r2SCAN predicts that BAl3AsSb3 [P3m1] has a ρ_calc of 4.299 g/cm³, an average nearest-neighbour interatomic distance of 2.496 Å, a cell parameter a of 4.148 Å, a c lattice constant of 13.79 Å and a mean bond length between the B site and its 4 nearest neighbours of 2.429 Å. r2SCAN predicts that Mg4Pt3In [P4/mmm] has a ρ_calc of 9.835 g/cm³, an average nearest-neighbour interatomic distance of 2.775 Å, a cell parameter a of 4.222 Å, a c lattice constant of 7.550 Å and a d_avg (Pt site to first-shell neighbours) of 2.886 Å. r2SCAN gives Ge5S2SeTe2 [C2/m] a ρ_calc of 5.518 g/cm³, an average nearest-neighbour interatomic distance of 2.746 Å, a cell parameter a of 13.32 Å, a b-axis lattice constant of 4.017 Å, a c lattice constant of 9.811 Å and an angle β between the conventional lattice vectors a and c of 119.2 °. HSE06 gives InGaAl6As8 [Cm] a ρ_calc of 4.178 g/cm³, an average nearest-neighbour interatomic distance of 2.464 Å, a cell parameter a of 27.48 Å, a b-axis lattice constant of 4.040 Å, a c lattice constant of 7.003 Å and an angle β between the conventional lattice vectors a and c of 104.8 °. PBEsol gives KReF6 [Fm-3m] (+2% uniaxial strain along [110]) a ρ_calc of 3.071 g/cm³, an average nearest-neighbour interatomic distance of 1.981 Å, a shortest center-to-vertex distance in the F coordination polyhedron of 1.890 Å, a first-shell F bond distance (max.) of 1.890 Å and an average transverse strain of -0.911 %. r2SCAN gives Sc2HfO [P63/mmc] a ρ_calc of 6.875 g/cm³, an average nearest-neighbour interatomic distance of 2.491 Å, a cell parameter a of 3.188 Å, a c lattice constant of 15.61 Å and a mean bond length between the Hf site and its 12 nearest neighbours of 3.181 Å. r2SCAN predicts that fluorite TiO2 has a ρ_calc of 4.789 g/cm³, an average nearest-neighbour interatomic distance of 2.080 Å, a cell parameter a of 4.803 Å and a closest interatomic contact involving titanium of 2.080 Å. In the lab, TiO2 (rutile, P42/mnm) shows a density of 4.24 g/cm³ (specific gravity of mineral). r2SCAN predicts that VGaS2 [R-3m] has a ρ_calc of 4.283 g/cm³, an average nearest-neighbour interatomic distance of 2.420 Å, a cell parameter a of 3.163 Å, a c lattice constant of 24.80 Å and a mean bond length between the S site and its 4 nearest neighbours of 2.420 Å. r2SCAN predicts that ordered RhIn0.2Al0.8 [P4/mmm] has a ρ_calc of 8.824 g/cm³, an average nearest-neighbour interatomic distance of 2.583 Å, a cell parameter a of 2.971 Å, a c lattice constant of 15.71 Å and a d_avg (Rh site to first-shell neighbours) of 2.696 Å. r2SCAN predicts that Tl2SbBi [Ima2] has a ρ_calc of 7.803 g/cm³, an average nearest-neighbour interatomic distance of 2.926 Å, a cell parameter a of 9.618 Å, a b-axis lattice constant of 9.630 Å and a c lattice constant of 13.59 Å. r2SCAN gives BaPtTeSe6 [P312] a ρ_calc of 5.640 g/cm³, an average nearest-neighbour interatomic distance of 2.600 Å, a cell parameter a of 6.644 Å, a c lattice constant of 7.192 Å and a mean bond length between the Se site and its 2 nearest neighbours of 2.571 Å. r2SCAN gives InB2As3 [P63mc] a ρ_calc of 5.445 g/cm³, an average nearest-neighbour interatomic distance of 2.165 Å, a cell parameter a of 3.276 Å, a c lattice constant of 23.70 Å and a mean bond length between the In site and its 4 nearest neighbours of 3.159 Å. PBEsol gives ZrS2 [Pmmn] a ρ_calc of 4.785 g/cm³, an average nearest-neighbour interatomic distance of 2.582 Å, a cell parameter a of 4.008 Å, a b-axis lattice constant of 4.008 Å, a c lattice constant of 6.712 Å and a mean bond length between the Zr site and its 9 nearest neighbours of 2.752 Å. Experimentally, ZrS2 (hexagonal, P-3m1) has a density of 3.82 g/cm³ (theoretical density). r2SCAN gives HfSi3O8 [P2/m] a ρ_calc of 6.081 g/cm³, an average nearest-neighbour interatomic distance of 1.811 Å, a cell parameter a of 4.323 Å, a b-axis lattice constant of 2.808 Å, a c lattice constant of 8.789 Å and an angle β between the conventional lattice vectors a and c of 90.23 °. r2SCAN gives MoCu3Te4 [P-43m] a ρ_calc of 6.465 g/cm³, an average nearest-neighbour interatomic distance of 2.582 Å, a cell parameter a of 5.893 Å and a mean bond length between the Te site and its 4 nearest neighbours of 2.587 Å. r2SCAN gives CdPb7Te8 [R3m] a ρ_calc of 6.012 g/cm³, an average nearest-neighbour interatomic distance of 3.019 Å, a cell parameter a of 4.519 Å, a c lattice constant of 121.1 Å and a mean bond length between the Pb site and its 4 nearest neighbours of 3.195 Å.